Computed values

Compound & Space group & Case & Theory & Remark & Substitution energy [eV] \\
\hline
ordered Ba$_{0.5}$Sr$_{0.5}$AgTeF & P4mm, No. 99 & sulfur atom occupying a fluorine lattice site (S$_{F}$), 1 out of 8 & HSE06 & doubtful: it includes the strain energy of another functional's geometry & 4.94 \\
C3 Ga2 Ta5 & R-3m, No. 166 & silicon atom occupying a gallium lattice site (Si$_{Ga}$), 1 out of 8 & r²SCAN & - & 0.31 \\
Al1 Nb2 Sb3 & P-4m2, No. 115 & silicon atom occupying an antimony lattice site (Si$_{Sb}$) (8-fold site), 1 out of 24 & r²SCAN & - & -0.59 \\
Br1 Ca1 O1 & - & selenium atom occupying a bromine lattice site (Se$_{Br}$) in a sheet, 1 out of 8 & r²SCAN & - & 2.84 \\
HfGe2SiO8 & C2/m & Sn substituting for Ge, 1 in 4 & PBEsol & - & 0.31 \\
KYRuH6 & F-43m & Sr substituting for K, 1 in 8 & PBEsol & - & -1.32 \\
Cu2 Te3 Zr1 & C2/m, No. 12 & bromine atom occupying a tellurium lattice site (Br$_{Te}$) (next to 2 Cu and 2 Zr), 1 out of 12 & r²SCAN & - & -0.03 \\
MnFe3Ni8 & F222 & Mo substituting for Fe (next to 12 Ni), 1 in 9 & PBEsol & - & 0.10 \\